| crystal | symmetry | case | theory | remark | result |
|---|---|---|---|---|---|
| Ba₂Ca₂SnSbF | Cmcm, orthorhombic | - | r2SCAN meta-GGA | - | energy relative to competing phases 4 meV atom⁻¹ |
| KRh2Ge2 | I4/mmm | (001) surface, another cut | r2SCAN meta-GGA | - | specific surface energy 0.54 J/m^2 |
| SiC doped with phosphorus to 1×10¹⁶ cm⁻³ and strained by +0.6% | - | - | effective-mass theory with HSE06 parameters and dopant level | the next with an even envelope | next-level splitting 31.8 meV |
| TaOCl₂(010) surface | C2/m, monoclinic | atoms: as cut | r2SCAN+rVV10 | - | semilocal IP 5.26 eV; EA (semi-local DFT) 4.12 eV |
| LiBiZrF₈ | I4̄, tetragonal | - | HSE06 hybrid DFT | - | computed bandgap energy 7.31 eV |
| RbAl(SeO₃)₂ | R3̄m, rhombohedral | - | r2SCAN meta-GGA | - | mean atomic volume 15.2 A^3/atom |
| Co₅Ir₃P₄(111) surface | P4̄3m, cubic | - | RPBE | - | energy of oxygen adsorption with the revised Perdew–Burke–Ernzerhof (RPBE) functional 0.71 eV |
| ZrBeSi | P6₃/mmc, hexagonal | - | r2SCAN+rVV10 | - | E_form -0.80 eV/atom |
| InSnF3 | R-3 | (0001) surface, against: Si | band alignment in G0W0 (on r2SCAN's bands) | - | G₀W₀ ionisation potential (IP) 6.28 eV; electron affinity from one-shot GW 2.52 eV; G0W0 conduction band offset at the most stable surface relative to silicon 2.10 eV; G0W0 hole injection barrier from silicon at the most stable surface 0.35 eV; lowest carrier injection barrier from silicon in single-shot GW 0.35 eV |
| BaAlSiH(112̄0) surface | P3m1, trigonal | - | r2SCAN+rVV10 | - | IP 3.75 eV |
| O-bridged dimer H₃C-Si-O-Si-H (ε = +1.5%) | - | - | Quantum ESPRESSO (PBE, equivalent core) | - | ΔBE(O 1s) -0.81 eV; ΔEB(Si 2p) of the left atom 1.22 eV |
| MgO: MgO with 2 B and 1 H added, and 3 Mg removed, in charge state −2, structure 7f6306 | - | - | Our DFT code (PBEsol) | - | E_rel (start = 0) -3.59 eV |
| OsIr2B2 | I4/mmm | - | DFT-LDA | - | E_form -0.02 eV/atom |
| double perovskite Ba₂LuTaO₆ | - | - | r2SCAN meta-GGA | - | static dielectric constant 37.9 |
| HKMG stack (TiC gate, 1.9 nm HfO₂ HK, 0.7 nm SiO₂ IL, contact plane containing 4 Al, O plane containing 3 N) | - | - | Tsu-Esaki tunnelling with the PBEsol/HSE06 barrier and PBEsol band mass | - | common logarithm of the gate leakage current per unit area -3.14 A/cm² |
| Br on the Si face of 3C-SiC(111) at −2.3% strain | - | - | Our DFT code (LDA) | - | surface grafting energy 0.228 eV per site |